DFT results

Crystal & Space group & System & Method & Remark & Result \\
\hline
TiGeO4 & Cmmm & holes & r²SCAN + SOC & - & largest ratio of power factor to scattering time at 300 K 5.5 ×10¹⁰ W/(m K² s); largest ratio of power factor to scattering time at 600 K 15 ×10¹⁰ W/(m K² s); largest ratio of power factor to scattering time at 900 K 28 ×10¹⁰ W/(m K² s) \\
SnIn2Se & I-42d & conduction-band electrons & r²SCAN + SOC & The undoped crystal's own electrons and holes change the coefficient by 10 μV/K or more up to 10¹⁸ per cm³ at 300 K, up to 10¹⁸ at 600 K and up to 10¹⁹ at 900 K, and the second set's often at heavier doping and lower temperature too. Those values hang on the gap, and on giving electrons and holes the same relaxation time. r2SCAN can close a real gap & largest ratio of power factor to scattering time at 300 K 0.44 ×10¹⁰ W/(m K² s); largest ratio of power factor to scattering time at 600 K 1.7 ×10¹⁰ W/(m K² s); largest ratio of power factor to scattering time at 900 K 4.6 ×10¹⁰ W/(m K² s) \\
monoclinic tungsten trioxide & P21/c & holes & r²SCAN + SOC & - & largest ratio of power factor to scattering time at 300 K 21 ×10¹⁰ W/(m K² s); largest ratio of power factor to scattering time at 600 K 50 ×10¹⁰ W/(m K² s); largest ratio of power factor to scattering time at 900 K 66 ×10¹⁰ W/(m K² s) \\
strontium arsenide (Sr3As2) & Pnma & holes & r²SCAN + SOC & The undoped crystal's own electrons and holes change the coefficient by 10 μV/K or more up to 10¹⁸ per cm³ at 900 K, and the second set's often at heavier doping and lower temperature too. Those values hang on the gap, and on giving electrons and holes the same relaxation time. r2SCAN usually makes a gap too narrow. HSE06 gives these bands a gap of 1.38 eV & highest power factor normalised by the relaxation time at 300 K with a Seebeck coefficient of magnitude no less than 100 microvolts per K 4.8 ×10¹⁰ W/(m K² s) \\
ScY3O6 & R-3 & holes & HSE06 + SOC & The holes are so heavy that they may hop rather than move in bands, which the calculation assumes & largest ratio of power factor to scattering time at 300 K 13 ×10¹⁰ W/(m K² s); largest ratio of power factor to scattering time at 600 K 16 ×10¹⁰ W/(m K² s); largest ratio of power factor to scattering time at 900 K 16 ×10¹⁰ W/(m K² s) \\
MgGaAlTe2Se2 & P1 & electrons & r²SCAN + SOC & - & highest power factor normalised by the relaxation time at 300 K with a Seebeck coefficient of magnitude no less than 100 microvolts per K 3.3 ×10¹⁰ W/(m K² s) \\
SrB4O7 & Pmn21 & electrons & HSE06 + SOC & - & largest ratio of power factor to scattering time at 300 K 4.2 ×10¹⁰ W/(m K² s); largest ratio of power factor to scattering time at 600 K 12 ×10¹⁰ W/(m K² s); largest ratio of power factor to scattering time at 900 K 24 ×10¹⁰ W/(m K² s) \\
monoclinic indium monoselenide & C2/m & holes & HSE06 + SOC & - & largest ratio of power factor to scattering time at 300 K 8.2 ×10¹⁰ W/(m K² s); largest ratio of power factor to scattering time at 600 K 25 ×10¹⁰ W/(m K² s); largest ratio of power factor to scattering time at 900 K 43 ×10¹⁰ W/(m K² s) \\